Computed values

* boron substituting for silicon with added hydrogen close to the interface between Si4O5N2 and Si(001), z = 7.7 Å into Si, with z = 0 at interface 1: DFT-HSE06 (remark: one site in one model) spin-only total magnetic moment of the supercell, charge state 0 0.00 μ_B
* oxygen vacancy with 2 incorporated hydrogen atoms near the interface of amorphous Al2O3 on amorphous SiO2, 2.6 angstroms inside the Al2O3 (amorphous) from interface 1: DFT-HSE06 (remark: one site in one model; the passivant doesn't stay bonded at the defect) spin-only total magnetic moment of the supercell, charge state +1 1 μ_B, Hirshfeld spin moment of the Al atom carrying the most spin, charge state +1 0.51 μ_B